Computed values

[rev-vdW-DF2] BaP2O4H4 (space group P2/c) (remark: doubtful: it relaxed to a cell whose proportions differ from the given one's by over 8%): computed largest spacing between adjacent energy levels near the Fermi level = 4.960 eV, computed occupied-unoccupied gap = 4.960 eV
[HSE06] cotunnite-type calcium difluoride, Mg on the Ca site (MgCa), substitution level 1/8: cell parameter a = 5.990 Å, b-axis lattice constant = 3.639 Å, cell length c = 6.831 Å, ⟨dNN⟩ (dopant site, 7-fold coordination) = 2.251 Å, volumetric strain based on volume per atom = -1.347 %